Simulation summary

Q: What does DD-RSH-CAM give for Ni_Cd in Mg3CdTe4 (P-43m) (chemically ordered alloy) (remark: this method missed its lab check on levels)?
A: The E_ZPL (hole capture, initial charge -1) is 3.18 eV, the reorganisation energy λ for hole capture by a centre of charge -1 is 0.20 eV, the average phonon energy for hole capture in charge state -1 is 31 meV, the lower bound on the electron–phonon coupling strength (Huang–Rhys S) for hole capture at defect charge -1 is 6.4, the classical barrier height Eb for nonradiative h⁺ capture at q = -1 is 11.15 eV and the luminescence peak if a centre of charge -1 captures a hole radiatively is 2.98 eV.

Q: What does r2SCAN give for an O atom (of a hydroxyl; neighbours In at 2.14 Å (which has 6 O), In at 2.16 Å (5 O); H at 0.991 Å; 0.99 Å from the defect) at interstitial H (charge -1; as a hydroxyl; nearest metals Ga at 2.4 Å, In at 2.4 Å, In at 2.5 Å, In at 2.7 Å and In at 3.5 Å) in amorphous ternary oxide containing indium and gallium in a mole ratio of 3 to 1 (remark: such values missed their lab check; a learned potential made the glass; metals trap two of the electrons, and in HSE06 such forms are almost never as stable as charge +1; includes a lasting rearrangement of the glass; the sign means little, as η is near 1)?
A: The C_Q(¹⁷O) is -4.61 MHz and the quadrupolar asymmetry parameter ηQ is 0.96.

Task: estimate the HSE06 ΔSCF on r2SCAN+rVV10 geometries result for an O atom (in a molecule with no bond to the surface; bonded to H and C; donating an H bond to O) of intact adsorbed CF3COOH on (101) surface of α-cristobalite SiO2 bearing 2.4 trimethylsiloxy and 2.4 OH groups per square nanometer (surface coverage 0.61 nm⁻²) (remark: not checked against measurements; one of several forms of this termination; at best metastable, as a reacted form is lower).
Answer: XPS chemical shift of O 1s vs. O bonded to H and C in the free CF3COOH molecule -2.10 eV

Task: estimate the DD-r2SCAN result for Mg on Al's site next to Mg on Al's site in theta-Al2O3 (C2/m) (in its lowest form at each charge) (remark: the pair may not be bound; not checked against measurements).
Answer: defect relaxation volume in charge state -1 at EF = E_VBM 11.5 Å^3 and Ω_rel for q = -1 with EF at the conduction-band minimum 4.3 Å^3

Q: What does r2SCAN+rVV10 give for TaCl5 adsorbate on a substrate-free WSe2 monolayer (adsorbed without dissociation, 0.66/nm²)?
A: The deformation energy of the substrate is 0.00 eV, the adsorbate preparation energy is 0.11 eV, the ΔE_int of the deformed adsorbate and slab is -0.58 eV, the nonlocal vdW term of the adsorption energy is -0.43 eV, the adsorption ΔZPE is 0.01 eV and the highest harmonic wavenumber of the adsorbate is 424 1/cm.

Q: What does r2SCAN on r2SCAN+rVV10 geometries give for an N atom (in H3N2; bonded to 2 H and N; accepting an H bond from O, donating an H bond to O) of the adsorbed product of the step OH* + N2H4 → NHNH2* + H2O on hydroxylated rutile SnO2(110), 4.7 OH_t and 4.7 OH_b per nm² (surface coverage 0.78 nm⁻²) (remark: the product may have lower forms)?
A: The Bader charge on N in the ground state is -0.86 e, the QTAIM charge of N in the presence of the core hole, including the hole's charge is -0.99 e and the number of electrons gained by the adsorbate on core-hole formation from Bader analysis, which overestimates the charge transfer is 0.31.

Task: estimate the r2SCAN on HSE06 geometries result for the (Al_Y–O_i) defect complex in cubic yttrium(III) oxide (Ia-3) (charge +1, spin 1/2, on the Y site with 6 O at a mean 2.28 Å, about C1 symmetry, nucleus: O with 4 Y at 2.23 to 2.33 Å, 2.78 Å from the atom with the most spin) (remark: this charge is never the stable one).
Answer: ¹⁷O CQ 0.70 MHz and net spin within the atom's Voronoi cell 0.047 electrons

Task: estimate the r2SCAN+rVV10 result for Zr single adatom on anatase TiO2 (101), no adsorbates (remark: this method missed its lab check on barriers; the adatom is metastable, as it's lower once it enters or rearranges the surface; the program warned about an electronic state; assumes that the spin changes freely along the path).
Answer: ΔE_hop, easy direction 1.935 eV

Task: estimate the r2SCAN ΔSCF on r2SCAN+rVV10 geometries result for a W atom (in F4W; bonded to 4 F, and to 2 O of the surface) of the adsorbed product of the step WF5* → WF4* + F* (earlier: WF6 dissociates at its bond to F) on pristine monoclinic HfO2(-111) (surface coverage 0.76 nm⁻²) (remark: not checked against measurements; the product may have lower forms; less sure, as electrons probably drifted into a level that the hole pulls down; less sure for a transition metal in a compound).
Answer: W 4f7/2 BE shift from W with 6 bonded F neighbors in WF6 vapor -4.19 eV and W 4f7/2 BE shift due to final-state effects, referenced to W with 6 bonded F neighbors in WF6 vapor -1.69 eV

Q: What does HSE06 + transition-state theory with a kT/h prefactor give for a regular Al-O bond near the interface of SiO2 on the polar faces of Al0.25Ga0.75N (0.1 Å into the amorphous SiO2 from interface 1, the metal face, (0001), of Al0.25Ga0.75N against SiO2, total charge 0, reaction: Al-O + H2O → Al-OH + H-O) (remark: one path at one site in one model; may include a change elsewhere in the stack; not checked against measurements)?
A: The order of magnitude, log10(k/s⁻¹), of the forward rate with zero-point vibrational energy correction at 125 °C is -16.5 and the order of magnitude, log10(k/s⁻¹), of the forward rate with zero-point vibrational energy correction at 400 °C is -4.3.

Q: What does ωB97X-D3(BJ) give for the bimolecular gas-phase insertion step SiHCl + HfCl4 → Hf(SiHCl2)Cl3 (remark: the bond is only partly broken in the product)?
A: The product Hf-Cl distance for the bond that was broken is 2.66 Å, the Mayer bond order of the broken Hf-Cl bond in the product is 0.42, the product Hf-Si bond length (bond formed by the reaction) is 2.65 Å, the BO_Mayer(Hf–Si) of the new bond in the product is 0.78, the product Si-Cl bond length (bond formed by the reaction) is 2.19 Å and the BO_Mayer(Si–Cl) of the new bond in the product is 0.85.

Task: estimate the r2SCAN with half a core hole result for an O atom (neighbours Ga at 1.88 Å (which has 4 O), In at 2.06 Å (5 O), In at 2.30 Å (6 O); 2.24 Å from the defect) at an O vacancy (charge +2; the missing O was bonded to 2 In and 1 Ga; nearest metals Ga at 2.0 Å, In at 2.2 Å, In at 2.5 Å, Ga at 3.3 Å and Zn at 3.6 Å) in amorphous InGaZnO_x (In/Ga/Zn molar ratio 2/1/2) (remark: such values missed their lab check; a learned potential made the glass; includes a lasting rearrangement of the glass).
Answer: ΔE_onset (O K-edge XAS, relative to the same atom without the defect) -0.47 eV and O K-edge XAS centroid shift vs. the same atom in the defect-free structure 0.12 eV

Task: estimate the r2SCAN result for the (Al_Si–Ni_i) defect complex in elemental silicon (Cs geometry, charge q = -1).
Answer: average Al–Si bond length (2 bonds of the defect Al, 64-site supercell, single k-point) 2.391 Å and net spin magnetic moment 0 Bohr magnetons

Q: What does BEEF-vdW on rev-vdW-DF2 geometries give for an ordered monolayer of the amine C6H7N (R-NH2 → RNH2*, R = phenyl) on bare tetragonal SrTiO3(001), SrO-ended (3.3 molecules per nm², 1 per cell) (remark: this kind of calculation missed its lab check; such changes were mostly too negative)?
A: The WF shift vs. uncoated substrate (flat-band vacuum-level step) is 0.26 eV.

Task: estimate the harmonic transition-state theory on optB88-vdW//rev-vdW-DF2 result for the reaction Mo(CH2CHCH2)Cp(CO)2* → Mo(CH2CHCH2)(CO)2* + (Cp)* on Mo(321) precovered with 1.8 CH2CHCH2 per nm² (1.67 nm² cell) (remark: the same calculation in rev-vdW-DF2 missed its lab check on clean surfaces' barriers; the layer rearranges into a higher form than its reference, and a lower one may exist; an adsorbate's ring lies on the surface, and has nearly left its metal; the search may have missed a lower arrangement of the layer; may be too fast, as any rise to the separated fragments isn't counted).
Answer: log₁₀ of the forward rate constant kf (s⁻¹) at 200 °C 7.1, log₁₀ of the forward rate constant kf (s⁻¹) at 300 °C 8.2 and log₁₀ of the forward rate constant kf (s⁻¹) at 400 °C 8.9

Q: What does HSE06 on r2SCAN geometries give for an In atom (bonded to 5 O; to 6 O without the defect; 2.72 Å from the defect) at an O vacancy (charge +2; the missing O was bonded to 4 In; nearest metals In at 2.3 Å, In at 2.5 Å, In at 2.5 Å, In at 2.7 Å and In at 3.7 Å) in amorphous In2O3 (a-In2O3) (remark: such values missed their lab check, which had only other elements; a learned potential made the glass; the sign means little, as η is near 1)?
A: The quadrupole coupling constant C_Q of ¹¹⁵In is -263 MHz.

Task: estimate the r2SCAN result for Cl_i in titanium disilicide (Cmcm) (favoured position for Cl, neighbours 4 Si and 3 Ti, strong Si relaxation off the ideal lattice, Cl supplied by Cl2 gas) (remark: not checked against measurements).
Answer: energy of solution ΔE_sol (ZPE not included) 5.99 eV and dissolution energy including zero-point vibrational energy 6.04 eV

Q: What does HISS give for interstitial-type Cl defect near the boundary of non-crystalline HfO2 on non-crystalline InGaZn4O7 (3.2 Å into the amorphous InGaZn4O7 from interface 2, bonded to 3 Hf + 1 In + 1 Zn at charge +3, bonded to 2 Zn at charge -1, Fermi level at the VBM of amorphous InGaZn4O7, against Cl2 molecules) (remark: one site in one model; includes a wider rearrangement of the stack; not converged with the cell's size; its depth differs with its charge; not checked against measurements)?
A: The formation energy of the +3 charge state is -2.31 eV and the formation energy of the +2 charge state is -1.42 eV.

Task: estimate the LC-ωPBE-D3(BJ)/SMD//B3LYP-D4 result for the aqueous cleavage of the Si-O bond of Si(CH3)(OH)2-OSiH3 (a cluster model of a low-k organosilicate) by H3PO4 (4 further explicit waters, etchant at 1 mol/L, associative path) (remark: this method missed its lab check; the change with temperature is unreliable).
Answer: lg(k/s⁻¹) per bond from Eyring theory at 80 °C and c(etchant) = 1 mol/L 0.0 and lg(k/s⁻¹) per bond from Eyring theory at 160 °C and c(etchant) = 1 mol/L 0.3

Q: What does PBEsol on HSE06 geometries give for the (Nb_Zr–O_i) defect complex in monoclinic zirconium oxide (charge 0, spin 1/2, about C1 symmetry, nucleus: O with 1 O at 2.03 Å and 3 Zr at 2.10 to 2.21 Å, 2.03 Å from the atom with the most spin) (remark: this charge is never the stable one)?
A: The ¹⁷O isotropic hyperfine coupling constant is -33.6 MHz, the ¹⁷O dipolar hyperfine coupling T (A∥ = a_iso + 2T) is -63.0 MHz, the ¹⁷O CQ is -4.06 MHz and the net spin within the atom's Voronoi cell is 0.393 electrons.

Q: What does PBEsol give for the Ge impurity on the (111) surface of copper (Fm-3m) (Ge substituting for a mid-terrace surface Cu atom on unreconstructed vicinal (332), close-packed B-type steps (triangular microfacet), terrace width 11.7 Å, one Ge per 7.6 Å of step) (remark: converged only to about 0.04 eV)?
A: The work-function shift Δφ with respect to the clean surface is 0.01 eV.

Q: What does HSE06 on r2SCAN geometries give for the O atom (of those within 4 Å) whose 1s level changes most at an O vacancy holding one H (charge -1; with two electrons trapped on metals) in amorphous InGaZnO_x (In/Ga/Zn molar ratio 2/3/1) (remark: such values missed their lab check; a learned potential made the glass; some sites may ionize in a larger cell; some sites aren't minima in HSE06; some sites include a lasting rearrangement of the glass; most sites are probably less stable than at charge +1)?
A: The mean abs(C_Q) of ¹⁷O over 30 sites is 4.19 MHz, the ¹⁷O C_Q magnitude (min of 30 sites) is 2.44 MHz, the highest absolute value of C_Q(¹⁷O) across 30 sites is 7.12 MHz, the spread (1 s.d.) in the absolute value of the nuclear quadrupole coupling constant C_Q of ¹⁷O among 30 sites is 1.37 MHz, the site-averaged magnitude of C_Q for ¹⁷O coordinated to 2 In and 1 Ga (4 sites) is 5.36 MHz and the site-averaged magnitude of C_Q for ¹⁷O coordinated to 2 In and 2 Ga (3 sites) is 2.94 MHz.

Q: What does r2SCAN+rVV10 give for Si dangling-bond defect of the Si_2O≡Si type near the interface of SiO2 on Si(001) (1.2 Å into the Si from interface 1, total charge 0, reaction: Si-H + NH3 → Si-NH2 + H2) (remark: one path at one site in one model; not checked against measurements)?
A: The reactant-state energy measured from the neutral passivated site and a gas-phase NH3 molecule at infinite separation is -0.44 eV, the transition-state energy relative to the isolated neutral passivated site and gas-phase NH3 is 0.37 eV and the energy of the final configuration relative to an isolated uncharged passivated centre and one NH3 molecule in vacuum is -0.58 eV.

Task: estimate the LAK ΔSCF on r2SCAN geometries result for a Hf atom (bonded to 6 O at 1.98 to 2.60 Å; 2.7 Å from the defect's centre; 2.9 Å into the amorphous HfO2 from the electrode's outer plane) at an N vacancy (0.3 Å outside the electrode's outer plane) in a stack of TaN(001)/a-HfO2/TaN(001) stack with 4.8 extra O atoms per nm² (remark: atoms' shifts narrowly missed their lab check; one small model of the interface; the stack has a lower, rebuilt form; includes a wider rearrangement of the stack; atoms move off their sites; without the defect, a final state screened by an electron from the metal, up to 1 eV under the poorly screened one; a final state screened by an electron from the metal, up to 1 eV under the poorly screened one; the frozen core made Hf's shifts 21% too large in test molecules).
Answer: defect-induced shift in the Hf 4f binding energy of the same atom -0.10 eV